First-principles data

formula  space group  method  remark  formation energy referenced to the I4̄ phases of AgCu₂I₄ and AgAu₂I₄ [meV/atom]
monoclinic AuCu₃Ag₂I₈  C2  OFR2  doubtful: it includes the strain energy of another functional's geometry  1.733